Calculated properties

the gas-phase dissociative ionization e⁻ + TiCl3(StBu) → TiCl3⁺ + StBu + 2 e⁻ by ωB97M-V//ωB97X-D3(BJ) (remark: not checked against measurements) → E_th (thermochemical, 0 K) 11.68 eV
vapor-phase ligand metathesis of VOCl3 with Si2H6 giving VH(O)Cl2 and SiH3SiH2Cl by transition-state theory with Eckart tunneling on r²SCAN-D4//ωB97X-D3(BJ) (remark: not checked against measurements) → log10 of the high-pressure-limit rate constant (cm³ molecule⁻¹ s⁻¹) at 100 °C -28.2, log10 of the high-pressure-limit rate constant (cm³ molecule⁻¹ s⁻¹) at 200 °C -25.3, log10 of the high-pressure-limit rate constant (cm³ molecule⁻¹ s⁻¹) at 300 °C -23.4, log10 of the high-pressure-limit rate constant (cm³ molecule⁻¹ s⁻¹) at 400 °C -22.0